Calculated properties

Formula & Space group & Theory & Remark & Result \\
\hline
Na2Tl2P2S6 & C2/m & HSE06 & - & calculated direct gap Eg^dir 2.92 eV; bandgap calculated with spin–orbit coupling (SOC) 2.33 eV; calculated direct band gap with SOC 2.76 eV \\
KAg2SnF8 & P2/m, no. 10 & HSE06 & - & calculated direct gap Eg^dir 1.39 eV; bandgap calculated with spin–orbit coupling (SOC) 1.37 eV \\
Rb3YU2Te6 & C2/m, no. 12 & HSE06 & - & calculated direct gap Eg^dir 1.31 eV \\
Rh2SeSBr2 & Cm, no. 8 & HSE06 & - & calculated direct gap Eg^dir 1.83 eV; bandgap calculated with spin–orbit coupling (SOC) 1.76 eV \\
AuVO4 & Cc & HSE06 & - & calculated direct gap Eg^dir 3.24 eV; bandgap calculated with spin–orbit coupling (SOC) 2.89 eV; calculated direct band gap with SOC 3.14 eV \\
NaCaHoH6 & P-6 & HSE06 & 4f levels left out & calculated direct gap Eg^dir 4.74 eV \\
FeAsO4 & Imma, no. 74 & r2SCAN+U & - & calculated direct gap Eg^dir 2.57 eV \\
Na2PbP2O7 & P-1, no. 2 & r2SCAN & - & calculated direct gap Eg^dir 4.82 eV; bandgap calculated with spin–orbit coupling (SOC) 4.49 eV \\
RbKNaBr3 & P2_1/m, no. 11 & HSE06 & - & calculated direct gap Eg^dir 5.11 eV; bandgap calculated with spin–orbit coupling (SOC) 5.03 eV \\
Sc2UO6 & P4_2/mnm, no. 136 & r2SCAN & - & calculated direct gap Eg^dir 2.26 eV; bandgap calculated with spin–orbit coupling (SOC) 2.00 eV \\
Ag2CuCdCl6 & P1, no. 1 & HSE06 & - & calculated direct gap Eg^dir 2.01 eV \\
Na2Cu2PaSe4 & C2/m, no. 12 & HSE06 & - & calculated direct gap Eg^dir 1.60 eV \\
NaZn4AsP2 & R-3m & HSE06 & - & calculated direct gap Eg^dir 1.53 eV; bandgap calculated with spin–orbit coupling (SOC) 1.02 eV \\
Be2Ge2AsP3 & C2, no. 5 & HSE06 & - & calculated direct gap Eg^dir 1.81 eV; bandgap calculated with spin–orbit coupling (SOC) 1.44 eV \\
RbIn4Br5 & I4/m, no. 87 & r2SCAN+rVV10 & - & calculated direct gap Eg^dir 1.83 eV \\
CsLa2CuSe3S & Cmcm, no. 63 & HSE06 & - & calculated direct gap Eg^dir 1.86 eV; bandgap calculated with spin–orbit coupling (SOC) 1.86 eV \\